{"formula": "glassy phosphosilicate network of composition Si₃₂P₄O₇₄ with 0.125 P atoms per Si", "case": "reaction P-O + NH3 → P-NH2 + H-O of one molecule with one P-O bond, breaking one 1.58 Å bond, chosen for its low saddle-point energy, between an attacked P with 4 O ligands and a leaving O linking 2 P at an angle of 132°", "xc": "r²SCAN+rVV10", "remark": "this method missed its lab check on reaction energies; the glass is a bond-switching model", "reaction free energy (25 °C, 1 bar of each gas) [eV]": 0.35, "reaction free energy (400 °C, 1 bar of each gas) [eV]": 0.96, "reaction free energy (900 °C, 1 bar of each gas) [eV]": 1.72}